{"formula": "CaSnSe2", "sg": "R-3m", "case": "neutral Sn vacancy", "xc": "r2SCAN meta-GGA", "total magnetic moment difference (cell with one vacancy minus perfect cell) [Bohr magnetons]": 0.00}
{"formula": "Ba4 Bi2 O1", "sg": "I4mm", "xc": "G0W0 with spin-orbit coupling", "computed VBM–CBM gap [eV]": 0.88}
{"formula": "(10-14)-oriented Al15 Ba2 Ca2 surface", "sg": "R-3m", "xc": "r2SCAN meta-GGA", "surface energy σ [J m⁻²]": 0.65}
{"formula": "Ba3 Co1 O5", "sg": "Pnma", "xc": "r2SCAN meta-GGA", "density ρ [g/cm³]": 5.81, "decomposition energy (negative if stable) [meV/atom]": 15, "atomization energy per atom [eV/atom]": 5.18}
{"formula": "Cd1 Rh2 Sc1", "sg": "Fm-3m", "xc": "r2SCAN meta-GGA", "ΔE_f [eV/atom]": -0.67}
{"formula": "Sc7Co2Te2", "sg": "Imm2", "xc": "r2SCAN meta-GGA", "volume per atom [Å3/atom]": 21.3}
{"formula": "(100)-oriented rocksalt hafnium mononitride surface", "xc": "RPBE", "remark": "on (100), O next to Hf, H to Hf and N", "RPBE activation energy for H2O* dissociation [eV]": 0.41, "DFT-RPBE transition state energy for dissociative chemisorption of H2O [eV]": -0.034}
{"formula": "Ag1 Ga1 Se1 Te1", "sg": "I2_12_12_1", "xc": "r2SCAN+rVV10", "volume per atom [Å3/atom]": 27.2}